HSE06 gives Ba4N2HCl (R-3m) a computed lowest direct bandgap of 2.063 eV. HISS gives CaTi2In4 (I4/mmm) a mean atomic volume of 22 Å³/atom. AM05 predicts that AlInTi₂ (P4/mmm, #123) (+1.6% biaxial strain in the (100) plane) has a mean atomic volume of 17 Å³/atom. r2SCAN predicts that HgLiTe₂Tl (I-4m2, #119) (remark: without LO-TO splitting) has an ω_max(Γ) of 259 1/cm.